## trigonal Ga₂V₄O₉ (011̄2) [P3̄c1, #165]
r2SCAN results
Ead (intact H₂, r2SCAN): -0.32 eV

## rhombohedral Ba₃As₂S₆ (112̄0) [R3c, #161], against: CdTe
band alignment in G0W0 (on r²SCAN's bands) results
ionization energy (G0W0): 5.84 eV
EA (G0W0): 2.36 eV
electron injection barrier from CdTe at the most stable face (G0W0): 2.12 eV
hole barrier height Φh from CdTe (G0W0, most stable facet): -0.44 eV
G0W0 barrier min(Φe, Φh) for injection from CdTe: -0.44 eV

## orthorhombic Cu(N₂)(AsF₆) [P2₁2₁2₁, #19], gap: HSE06
the Bethe-Salpeter equation (on r²SCAN's bands) results
lowest singlet exciton binding energy from the Bethe–Salpeter equation: 3.217 eV
energy difference ΔE between the first non-dark singlet state and the lowest singlet state: 0.000 meV
exciton singlet–triplet splitting: 353.5 meV

## trigonal NaPr₉Si₆O₂₄S₂ [P3, #143]
r2SCAN results
E_f: -3.36 eV/atom

## oxammite ((NH₄)₂C₂O₄·H₂O)
r2SCAN results
bulk elastic modulus: 29 GPa

## orthorhombic cesium pertechnetate (CsTcO₄) [Pnma, #62]
HSE06 results
calculated Eg^dir: 5.06 eV

## Cs6ZnAs2Se [R-3m]
r²SCAN+rVV10 results
net magnetization: 0.00 μB/atom

## tetragonal zinc silicon nitride (ZnSiN₂) [P4₁2₁2, #92]
r2SCAN results
bulk elastic modulus: 209 GPa

## rhombohedral La₂FeIr₃ [R3̄m, #166]
r2SCAN results
bulk elastic modulus: 154 GPa

## triclinic Ag₈CuMg₁₅Ga₇SnS₃₂ (1 0 1) [P1, #1]
r2SCAN results
remark: may be polar
surface energy σ: 0.60 J/m^2

## Ru2ZnSn [P4/mmm]
r²SCAN+rVV10 results
E_f: -0.02 eV/atom

## cubic potassium metaphosphate (KPO₃) [P2₁3, #198]
HSE06 results
calculated energy band gap: 6.94 eV